- Mo3VGe5Si3 in Pm, monoclinic, Sn(Ge) defect (site 1 of 5), 1/10 substitution: DFT-r2SCAN near-Fermi-level density of states (DOS, window half-width ≈ 0.4 eV) 0.268 states/eV per atom